Computed values

Compound, Space group, Case, Method, Remark, Work function Φ [eV]
epsilon-Cu3Sn, Pmmn, "(001) surface plane, 9.6 Å film", HSE06, doubtful, 4.38
cubic AlPtTa, F-43m, "(110) surface plane, 14.9 Å film", WC, -, 4.07
hexagonal ordered W0.5Mo0.5Ge, P-6m2, "(11-20) surface plane, 7.9 Å film", r2SCAN, doubtful, 4.48
cubic CoMoNb2, Fm-3m, "(110) surface plane, 8.8 Å film", LDA, doubtful, 4.34
HfZr2Rh2NiAl3, Amm2, "(010) surface, 6.1 Å film", PBEsol, -, 3.73
tetragonal BiPd5Se2, I4/mmm, "nanosheet, 3 layers", rVV10, -, 4.79
tetragonal NiPtSi, P4/nmm, "(001) surface plane, 12.0 Å film", PBEsol, -, 4.87
hexagonal As2PdY2, P63mc, "(10-10) surface plane, 14.7 Å film", HSE06, -, 3.71
orthorhombic Cu2InSn, Pmmn, "(100) surface plane, 4.1 Å film", LDA, -, 4.44
Nb2WMo, P4/mmm, "(110) surface, 9.0 Å film", r²SCAN+rVV10, -, 4.67
rhombohedral CoFe6, R-3m, "(0001) surface plane, 5.7 Å film", HSE06, doubtful, 3.47
tetragonal ordered Mg0.2Zn0.8Sc, P4/mmm, "(110) surface plane, 9.3 Å film", r2SCAN, -, 3.73
rhombohedral AgBi6Pt, R-3, "(11-20) surface plane, 10.5 Å film", HSE06, -, 4.16
tetragonal BiGaHf2Pt2, I-42d, "(110) surface plane, 6.7 Å film", HSE06, -, 4.16
monoclinic Ba2Ca4Sr3, C2/m, "(100) surface plane, 8.3 Å film", HISS+SOC, -, 2.58
NiCuS4, -, "P substituting for S (site 2 of 2) in a sheet, 1 in 24", AM05, -, 5.04
monoclinic C5Hf6O, C2/m, "(010) surface plane, 4.9 Å film", PBEsol, -, 3.99
orthorhombic GaNiV4, Cmmm, "(100) surface plane, 5.9 Å film", PBEsol, -, 4.59
tetragonal InIr4Sc5, P4/mmm, "(110) surface plane, 8.8 Å film", r2SCAN, -, 3.97
tetragonal CoNiTa, I4mm, "(100) surface plane, 7.8 Å film", r2SCAN, doubtful, 4.08
tetragonal Cu8Rh, I4/mmm, "(110) surface plane, 21.5 Å film", r2SCAN, -, 4.58
orthorhombic GeSi5VW2, Fmm2, "(100) surface plane, 9.0 Å film", LDA, -, 4.53
orthorhombic Ge2NiY, Cmcm, "(100) surface plane, 6.1 Å film", r²SCAN+rVV10, -, 4.30
tetragonal Ge2PtZr2, P4/mbm, "(100) surface plane, 13.1 Å film", PBEsol, -, 3.62